Compound & Symmetry & System & Method & Remark & Energy of substitution [eV] \\
\hline
TaNbMo₂P₄ & Amm2, #38 & W_Mo defect (site 1 of 2), 1 in 6 & r2SCAN & - & 0.43 \\
ordered Ga₀.₅Al₀.₅P & P-4m2, #115 & Si_Ga defect, 1 in 8 & PET-OMat-S+D3(BJ) (machine-learned potential) & - & 0.59 \\
ordered In₀.₆Al₀.₄As & R3m, #160 & Pb_In defect (site 2 of 3), 1 in 12 & r2SCAN & - & 1.56 \\
LaCoO3 & R-3c & Sn substituting for Co, 1 in 8 & PBEsol & - & -0.91 \\
Zr₃CN & R3c, #161 & S_N defect, 1 in 6 & r2SCAN & doubtful: it includes the strain energy of another functional's geometry & 0.78 \\
galena (PbS) & - & P_S defect, 1 in 16 & PBE & - & 1.82 \\
HfMoC₂ & P-3m1, #164 & Na_Hf defect, 1 in 9 & MACE-MPA-0 (machine-learned potential) & - & 3.62 \\
rock salt AgCl & - & Li_Ag defect, 1 in 16 & PBEsol+D3(BJ) & - & -3.00 \\
PtSTe & P3m1, #156 & Sb_Te defect, 1 in 9 & PBEsol & - & -0.23 \\
Al4HfZrC5 & R3m & Sn substituting for Al (site 1 of 4), 1 in 12 & PBEsol & doubtful & 1.85 \\
TaSnS₂Se₂ & Pm, #6 & Sb_Se defect (next to 2 Sn and 1 Ta), 1 in 8 & LDA & doubtful: it includes the strain energy of another functional's geometry & 1.13 \\
Hf₂GaSb₃ & P-4m2, #115 & Ge_Ga defect, 1 in 4 & PBE & doubtful: it includes the strain energy of another functional's geometry & 0.09 \\
ordered In₀.₇₅Ga₀.₂₅N & Cm, #8 & Cd_Ga defect, under +1.2% of biaxial strain in the (001) plane ({10-11} on the underlying hexagonal axes), 1 in 4 & r2SCAN+SOC & doubtful: it includes the strain energy of another functional's geometry & 2.80 \\
CdZn₂S₂Te & P3m1, #156 & Cl_S defect (site 1 of 4), 1 in 12 & PBEsol & - & 0.88 \\
WGeSi & Amm2 & Ga substituting for Ge (next to 5 Ge and 5 W), 1 in 8 & PW91 & doubtful: it includes the strain energy of another functional's geometry & -0.31 \\
WMo7N8 & Pmm2 & Sn substituting for Mo (site 3 of 5), 1 in 14 & PET-MAD-S 1.6 (machine-learned potential) & - & 3.14 \\